Q: What does DFT-LDA give for LuCo2BGe (space group I4mm) (fixed LaCo2BGe cell)?
A: The N(E) within ~0.2 eV of EF is 0.549 states/eV per atom.

Q: What does HSE06+D3(BJ) give for Hf3S4Se2 (space group P3m1)?
A: The calculated Eg (direct) is 2.249 eV.

Q: What does GGA-PBEsol give for HfZrV10 (space group C2/m) (-1.6% biaxial strain in the (001) plane)?
A: The N(E) within ~0.4 eV of EF is 1.598 states/eV per atom, the strain energy Es is 2.986 meV per atom and the average in-plane normal stress (+ tensile, − compressive) is -2.304 GPa.

Q: What does r²SCAN give for Sc2CuAgSn2S6 (space group Cm) (+1% uniaxial strain along [100])?
A: The lattice parameter a is 13.65 Å, the b lattice parameter is 3.780 Å, the c-axis length is 10.14 Å, the density ρ is 4.385 g/cm^3, the mean nearest-neighbour (NN) spacing is 2.439 Å and the minimum first-shell distance around Cu is 2.273 Å.

Task: estimate the HSE result for Rb2TiF4Cl2 (space group C2/m).
Answer: average distance from Rb to its 4 nearest neighbors 2.968 Å

Task: estimate the GW (G0W0 from r2SCAN) result for Sr2ZnTe2F2 (space group P-4m2).
Answer: calculated band gap 3.26 eV

Q: What does LDA (VWN) give for Y2Ru2Zn (space group Immm)?
A: The N(E) within ~0.2 eV of EF is 0.875 states/eV per atom.

Q: What does PET-MAD-S 1.6 (machine-learned potential) give for KLa2NbO6 (space group C2/m) (+2% biaxial strain in the (001) plane, other dimensions held)?
A: The strain energy Es is 8.638 meV per atom and the average in-plane normal stress (+ tensile, − compressive) is 4.155 GPa.

Task: estimate the r2SCAN+rVV10 result for 1T-palladium diselenide.
Answer: N(E) within ~0.2 eV of EF 0.376 states/eV per atom and ⟨vF⟩ 5.394 10⁵ m/s

Q: What does HSE give for ScSbNi2O6 (space group R3) (-0.5% (11-20) biaxial strain) (remark: not the ground state)?
A: The calculated band gap is 4.25 eV.

Task: estimate the GGA-PBEsol result for zinc orthovanadate (space group P-1).
Answer: lowest optical phonon frequency at Γ (imaginary shown as negative) 61.72 cm-1

Task: estimate the HSE06+D3(BJ) result for InGaTe3 (space group Cmc2_1).
Answer: calculated Eg (direct) 1.089 eV

Q: What does GGA-PBEsol give for MgIn2S4 (space group P-42m)?
A: The bulk elastic modulus is 36 GPa.

Q: What does sX-LDA give for Cs2RbCl3 (space group P-3m1)?
A: The calculated Eg (direct) is 5.476 eV.

Q: What does rVV10 give for CaOCl (space group C2/m)?
A: The polycrystalline shear modulus in the Voigt-Reuss-Hill approximation is 14.91 GPa, the aggregate Young's modulus Y (VRH) is 38.72 GPa and the ν_VRH is 0.298.

Q: What does r²SCAN give for Cd2Zn3STe4 (space group R3m)?
A: The lattice parameter a is 4.343 Å, the c-axis length is 53.73 Å, the density ρ is 5.470 g/cm^3 and the mean nearest-neighbour (NN) spacing is 2.598 Å.

Q: What does GGA-PBEsol give for LuYO3 (space group P2_1/m)?
A: The V/N is 15.8 A^3/atom.

Task: estimate the GGA-PBEsol result for Cr2Mn3Al (space group P4/mmm).
Answer: elastic modulus C33 422.5 GPa, elastic modulus C44 126.9 GPa, ν_VRH 0.269, speed of sound (longitudinal, polycrystalline) 7.684 km s⁻¹, polycrystalline shear wave velocity 4.320 km s⁻¹ and Debye temperature (elastic) 641.8 K

Q: What does GGA-PBEsol give for Au2PSe4 (space group I-42m)?
A: The heat of formation is 0.05 eV per atom.

Task: estimate the BEEF-vdW result for Ti2S2SeTe (space group P3m1).
Answer: N(E) within ~0.2 eV of EF 0.436 states/eV per atom

Q: What does DSH give for Mg4SO3 (space group Amm2)?
A: The calculated band gap is 4.27 eV.

Task: estimate the GGA-PBEsol result for In2Ga (space group C2/m) (fixed In2Sn cell) (remark: without LO-TO splitting).
Answer: highest optical phonon frequency at Γ 98 cm-1

Q: What does r²SCAN give for ZrHfAg (space group P4/nmm)?
A: The density ρ is 10.01 g/cm^3, the mean nearest-neighbour (NN) spacing is 3.023 Å, the lattice parameter a is 3.138 Å, the c-axis length is 12.72 Å and the mean distance d_avg of the 14 nearest atoms from the Hf site is 3.321 Å.

Q: What does DFT-LDA give for TaTi4C5 (space group I4/m)?
A: The N(E) within ~0.2 eV of EF is 0.236 states/eV per atom.

Task: estimate the r²SCAN result for MgBe2ZnS4 (space group P-42m).
Answer: V/N 17.6 A^3/atom

Q: What does GGA-PBEsol give for CrAg3S4 (space group P-43m)?
A: The lowest optical phonon frequency at Γ (imaginary shown as negative) is 40.90 cm-1.

Task: estimate the PET-OMat-S (machine-learned potential) result for NbSb4 (space group C2/c) (remark: without LO-TO splitting).
Answer: highest optical phonon frequency at Γ 208 cm-1

Q: What does HSE06+BSE give for CaBiO2I (space group I4mm)?
A: The median optical excitation energy is 5.644 eV.

Q: What does r²SCAN give for LaPdP (space group P-6m2)?
A: The V/N is 21.2 A^3/atom.

Q: What does HSE give for TiGeO4 (space group Cmmm)?
A: The heat of formation is -2.48 eV per atom.

Task: estimate the B1WC result for HfOHI (space group R-3m).
Answer: calculated Eg (direct) 3.551 eV

Task: estimate the DFT-LDA result for Au3Cu (space group I4/mmm) (+1.2% (100) biaxial strain).
Answer: N(E) within ~0.2 eV of EF 0.276 states/eV per atom and ⟨vF⟩ 11.13 10⁵ m/s